DFT results

Task: estimate the r2SCAN+rVV10 result for triclinic C12H16N6O10 (space group P-1).
Answer: K0 32 GPa

Task: estimate the r2SCAN+rVV10 result for orthorhombic AgLaSrTe2Se (space group Cmcm).
Answer: B/G 1.90, longitudinal elastic wave velocity (vl) 3.51 km s⁻¹, S-wave velocity VS 1.95 km s⁻¹, average sound velocity 2.17 km s⁻¹, characteristic Debye temperature Θ 207 K and glass limit of κ_lat 0.42 W/mK